Formula & Space group & Case & Functional & Remark & Result & experiment \\
\hline
AgMg2AlS4 (silver magnesium aluminum sulfide) & I-42m, no. 121 & - & r2SCAN meta-GGA & - & magnetic moment 0.00 μB per atom & - \\
Na3AsSe3 & P213 & - & r2SCAN+rVV10 & - & formation energy -0.95 eV per atom & - \\
BaTe2O6 & Cmcm, no. 63 & (110) facet & HSE06, as a correction to r2SCAN+rVV10 & - & ionisation energy by HSE06 6.48 eV; electron affinity by HSE06 2.98 eV & - \\
Ra3GeO5 & I4/mcm, no. 140 & - & r2SCAN meta-GGA & - & formation energy -2.61 eV per atom & - \\
KAg11V12F72 (potassium silver vanadium fluoride) & C2/m, no. 12 & - & r2SCAN meta-GGA & - & formation energy -2.59 eV per atom & - \\
YTi2N2 (yttrium titanium nitride) & Immm, no. 71 & - & r2SCAN meta-GGA & - & magnetic moment 0.00 μB per atom & - \\
Zr4Pd2N (zirconium palladium nitride) & Fd-3m, no. 227 & - & r2SCAN meta-GGA & - & shear modulus 62 GPa; Young's modulus 165 GPa & - \\
Pd6Ag3Te & P21/m & interstitial H & r2SCAN meta-GGA & - & binding energy of one added H atom 0.09 eV; volume that one added H atom takes up 3.3 Å³; change of the cell's net moment with one H atom added 0.00 μB & - \\
Sr-Mg-In compound SrMg4In8 & I4/mmm, no. 139 & (100) facet & r2SCAN meta-GGA & - & adsorption energy of whole H2 in r2SCAN -0.09 eV & - \\
LiSr2NiN2 & Pmmm & - & r2SCAN meta-GGA & - & magnetic moment 0.00 μB per atom & - \\
CdI2-type hafnium disulfide & - & - & r2SCAN+rVV10 & - & formation energy -1.82 eV per atom & - \\
α-MnMoO4 & C2/m & (010) surface & r2SCAN+U+rVV10 & - & surface energy 0.52 J/m² & - \\
wurtzite MgS & P63mc & - & r2SCAN meta-GGA & - & formation energy -1.65 eV per atom & MgS (Fm-3m): formation enthalpy -347 kJ/mol, or -1.8 eV/atom (298 K) \\
Zr-Ni-Ga compound Zr2Ni3Ga5 & Ibam, no. 72 & - & r2SCAN meta-GGA & - & density 7.80 g/cm³; energy above competing phases 54 meV/atom; cohesive energy 4.49 eV/atom; states at Fermi level 0.48 per eV per atom & - \\
BaPd5As3 (barium palladium arsenide) & Cmcm, no. 63 & - & r2SCAN meta-GGA & - & volume 19.0 Å³ per atom & - \\
Fe7Ti3O15 (iron titanium oxide) & P-1, no. 2 & (11-6) facet, on: cation & r2SCAN+U & with the H2O split & adsorption energy of H2O on a metal or metalloid ion -1.68 eV; adsorption energy of CO on a metal or metalloid ion less that of H2O 1.25 eV & - \\